First-principles data

formula  case  functional  remark  result
a-SiO₂ surface at a coverage of 4.1 OH/nm²  band of the rock of CH3 bonded to N (mixed with the antisymmetric N-C stretch of CH3 bonded to N; the 4th highest in wavenumber of 4 such; one mode per cell) at the reacting site after the step O-H* + O-Hf(C5H5)(NMe2)2* → (O)2Hf(C5H5)(NMe2)* + HNMe2 (earlier: HfCp(NMe2)3 binds at O-H and loses NMe2 as HNMe2), 1.5 nm² cell  r2SCAN+rVV10  not checked against measurements; one small patch, and a learned potential made the glass; the product may have lower forms  infrared intensity (per cell, field normal to the surface) 0.4 km/mol
hydrogen-terminated Si(001) 2×1 surface  band of the scissor of GeH2 bonded to two Si (2 modes per cell) at the reacting site before the step H* + H* → H2(g) (with one atom from each of two neighbouring top atoms that aren't dimerised (GeH-H and GeH-H); each site atom also has an outer H), 2.4 nm² cell  rev-vdW-DF2  not checked against measurements  infrared intensity (per cell, field normal to the surface) 18 km/mol
β-Si₃N₄(0001) with surface densities of 6.0 nm⁻² for NH₂ and 6.0 nm⁻² for NH  band of the symmetric N-H stretch of NH2 bonded to Mo (one mode per cell) at the reacting site after the step N-MoF5* + NH3 → N-MoF4(NH2)* + HF (earlier: MoF6 binds at N-H and loses F as HF; one surface proton had also moved), 1.5 nm² cell  r2SCAN+rVV10  not checked against measurements; the product may have lower forms  infrared intensity (per cell, field normal to the surface) 18 km/mol
hydroxylated α-Al₂O₃(0001) with a bridging OH density of 15.3 nm⁻²  band of the symmetric C-H stretch of CH3 bonded to O (3 modes per cell) at the reacting site after the step O-H* + Hf(OMe)4 → O-Hf(OMe)3* + MeOH, 1.4 nm² cell  DFT (PBEsol)  not checked against measurements; the product may have lower forms  infrared intensity (per cell, field normal to the surface) 130 km/mol
a-InGaZnO₄ surface at a coverage of 6.9 OH/nm²  band of the O-H stretch of OH bonded to two Zn (the higher in wavenumber of 2 such; one mode per cell), 1.2 nm² cell  DFT (PBEsol)  not checked against measurements; one small patch, and a learned potential made the glass; rough, from few k-points  infrared intensity (per cell, summed over both in-plane directions) 1.2 km/mol
hydroxylated (1̄11) face of monoclinic-phase HfO₂ with singly coordinated OH at 2.3 nm⁻² and bridging OH at 2.3 nm⁻²  band of the skeletal bend at Hf bonded to seven O (mixed with the symmetric Hf-O stretch of OH bonded to two Hf; skeletal bend at Hf bonded to two Cl and four O; 2 modes per cell) at the reacting site after the step O-HfCl3* + H2O → O-HfCl2(OH)* + HCl (earlier: HfCl4 binds at O-H and loses Cl as HCl), 1.3 nm² cell  DFT (PBEsol)  not checked against measurements; the product may have lower forms; less sure, as it couples to atoms that were held; rough, from few k-points  infrared intensity (per cell, summed over both in-plane directions) 490 km/mol
H-covered Ge(001)-2×1, with its top layer of Si  band of the wag of SiH2 bonded to two Ge (2 modes per cell) at the reacting site before the step H* + H* → H2(g) (with both atoms from the first of two neighbouring top atoms that aren't dimerised (SiH-H and SiH-H); each site atom also has an outer H), 2.6 nm² cell  r2SCAN+rVV10  not checked against measurements; this method's intensities are noisy on Si and Ge, and weak ones by twofold or more  infrared intensity (per cell, field normal to the surface) 0.0 km/mol
clean Cu(111)  band of the C-H stretch of CH bonded to two C and Cu (one mode per cell) at the reacting site after the step aniline → NHPh* + H* (aniline dissociates at a bond to H), 0.9 nm² cell  r2SCAN+rVV10  not checked against measurements; the product may have lower forms  infrared intensity (per cell, field normal to the surface) 0.2 km/mol
AlN(10-10), with one NH2 on each top Al and one H on each top N  band of the twist of CH2 bonded to C and N (3 modes per cell) at the reacting site after the step N-H* + Hf(NEtMe)4 → N-Hf(NEtMe)3* + HNEtMe, 0.9 nm² cell  DFT (PBEsol)  not checked against measurements; the product may have lower forms  infrared intensity (per cell, field normal to the surface) 3.9 km/mol
4H-SiC(0001), with one OH on each top Si atom  band of the Si-O stretch of OH bonded to Si (mixed with the motion of the slab's own bonds; the higher in wavenumber of 2 such; one mode per cell), 1.0 nm² cell  DFT (PBEsol)  not checked against measurements; an idealized termination  infrared intensity (per cell, field normal to the surface) 330 km/mol
hydroxylated tetragonal SrTiO3(001), SrO-ended, with 3.3 OH that bridge two Sr and 3.3 lattice OH per nm²  band of the bend of OH bonded to two Sr and Ti (the higher in wavenumber of 2 such; 4 modes per cell), 1.2 nm² cell  r2SCAN+rVV10  not checked against measurements; the real surface's full reconstruction is left out  infrared intensity (per cell, field normal to the surface) 2.6 km/mol
hydroxyl-terminated bixbyite In₂O₃(111) with 3.4 bridging OH groups per square nanometer  band of the skeletal bend at Si bonded to three C and O (mixed with the skeletal bend at In bonded to six O; antisymmetric In-O stretch of O bonded to two In and Si; the higher in wavenumber of 2 such; one mode per cell) at the reacting site after the step O-H* + SiMe3(NMe2) → O-SiMe3* + HNMe2, 1.8 nm² cell  r2SCAN+rVV10  not checked against measurements; noisy force constants; the product may have lower forms; less sure, as it couples to atoms that were held  infrared intensity (per cell, field normal to the surface) 0.7 km/mol
Si₀.₅Ge₀.₅(100)-(2×1):H (one H bonded to each dimer atom)  band of the bend of SiH bonded to three Ge (one mode per cell), 1.2 nm² cell  r2SCAN+rVV10  not checked against measurements; this method's intensities are noisy on Si and Ge, and weak ones by twofold or more; one random arrangement of the alloy  infrared intensity (per cell, field normal to the surface) 0.0 km/mol
hydroxyl-covered wurtzite-type ZnO(0001) with 5.6 bridged OH groups per nm²  band of the antisymmetric Mo-O stretch of O bonded to Mo and Zn (one mode per cell) at the reacting site after the step O-H* + MoO2Cl2 → O-MoO2Cl* + HCl, 1.1 nm² cell  DFT (PBEsol)  not checked against measurements; the slab has an unscreened polarization field; the product may have lower forms; rough, from few k-points  infrared intensity (per cell, summed over both in-plane directions) 620 km/mol
clean Si0.25Ge0.75(001)-2×1  band of the antisymmetric Si-H stretch of SiH3 bonded to Si (one mode per cell) at the reacting site after the step SiH4(g) → SiH3* + H* (at the two atoms of one dimer (bare Si and bare Si)), 2.5 nm² cell  r2SCAN+rVV10  not checked against measurements; this method's intensities are noisy on Si and Ge, and weak ones by twofold or more; the product may have lower forms  infrared intensity (per cell, field normal to the surface) 0.5 km/mol